Computed values

formula  symmetry  system  functional  remark  result
trigonal Ga$_5$InN$_6$  P3m1, No. 156  -  r²SCAN  without LO-TO splitting  ω$_{max}$(Γ) 741 cm-1
orthorhombic As$_3$Au$_4$PSr$_4$  Imm2, No. 44  (001) biaxial strain, ε$_∥$ = -1.5%, ε$_⊥$ = 0  MACE-MPA-0 (machine-learned potential)  -  lowest Γ-point phonon frequency excluding acoustic modes (imaginary reported as negative) 18.59 cm-1